formula & symmetry & case & theory & result \\
\hline
Mg2PdO4 & Imma & Li-on-Mg substitution (Li_Mg) (6-fold site), 1 in 16 & r2SCAN & unit-cell edge length a 5.881 Å; unit cell dimension b 6.050 Å; lattice parameter c 8.543 Å; ⟨dNN⟩ (dopant site, 6-fold coordination) 2.086 Å; change in average atomic volume -0.386 % \\
Cu6BiAsS8 & F-43m & - & optB86b-vdW & N(E) within ~0.4 eV of EF 0.512 states/eV per atom \\